| Crystal | Functional | Result |
|---|---|---|
| film of Bi₃Se₄ (0001) on BeO (101̄0) | r2SCAN+rVV10 | minimum interfacial distance 2.89 Å; interfacial dipole -0.25 eV |
| film of Cr (111) on RbHoO₂ (0001) | r2SCAN+rVV10 | minimum interfacial distance 3.74 Å; interfacial dipole 2.19 eV |
| film of ZrSi₂ (021) on Sr₂Sn (001) | r2SCAN+rVV10 | minimum interfacial distance 2.59 Å; interfacial dipole 2.40 eV |
| film of MnPt (110) on InSb (110) | r2SCAN+rVV10 | minimum interfacial distance 2.61 Å; interfacial dipole 0.28 eV |
| film of YIr₂ (110) on SrBi₂O₄ (100) | r2SCAN+rVV10 | minimum interfacial distance 2.07 Å; interfacial dipole 1.30 eV |
| film of Ti₅Si₃ (0001) on Si (111) | r2SCAN+rVV10 | minimum interfacial distance 2.38 Å |
| film of MoP (101̄0) on Ba₃As₁₄ (001) | r2SCAN+rVV10 | minimum interfacial distance 2.33 Å; interfacial dipole 0.68 eV |
| film of Zr₂Ni (110) on K₂Pt (111) | r2SCAN+rVV10 | minimum interfacial distance 2.59 Å; interfacial dipole 2.31 eV |
| film of Ag (111) on HfO₂ (011) (Pbca) | r2SCAN+rVV10 | minimum interfacial distance 2.29 Å; interfacial dipole 0.46 eV |
| film of Co₂Si (101) on SnO₂ (110) | r2SCAN+rVV10 | minimum interfacial distance 1.81 Å; interfacial dipole -1.20 eV |
| film of PtSi (100) on NdS₂ (100) | r2SCAN+rVV10 | minimum interfacial distance 2.20 Å; interfacial dipole 0.16 eV |
| film of PtCoO₂ (0001) on InGaSb₂ (100) [zincblende (110)] | r2SCAN+rVV10 | minimum interfacial distance 2.30 Å; interfacial dipole 0.77 eV |